| Formula | Symmetry | Theory | Result |
|---|---|---|---|
| Ni5Ag3 | Cmmm | r²SCAN | mean Bader basin volume (Ni) 11.8 Å³; mean Bader basin volume (Ag) 15.0 Å³ |
| Br1 O1 Th1 | No. 166 | r2SCAN+rVV10 | mean Bader basin volume (Th) 21.3 Å³; mean Bader basin volume (O) 12.3 Å³; mean Bader basin volume (Br) 36.2 Å³ |